Within r²SCAN, V2Sn (I4/mmm) (at 9 GPa) is found to have a lowest optical phonon at the zone centre (negative if imaginary) of 201.2 cm⁻¹.
Ti2WMoS2Se6 (Pmm2) (+2% biaxial strain in the (010) plane, other dimensions held) was studied in r2SCAN+D3(BJ), where its lowest optical phonon at the zone centre (negative if imaginary) equals 20.74 cm⁻¹.
Within PET-OMat-S (machine-learned potential), rhombohedral LiNbTeO6 (R3, No. 146) is found to have a lowest optical phonon at the zone centre (negative if imaginary) of 156.4 cm⁻¹, a mean lattice thermal conductivity at 300 K of 9.736 W/(m K), a lattice thermal conductivity across the c axis at 300 K of 8.810 W/(m K), a lattice thermal conductivity along the c axis at 300 K of 11.59 W/(m K) and a mean lattice thermal conductivity at 300 K with a single isotope of each element of 9.810 W/(m K).
tetragonal Ti3Cu4 (I4/mmm, No. 139) (biaxial ε_∥ = -2%, (001) plane) was studied in PET-OMat-S (machine-learned potential), where its lowest optical phonon at the zone centre (negative if imaginary) equals 113.0 cm⁻¹.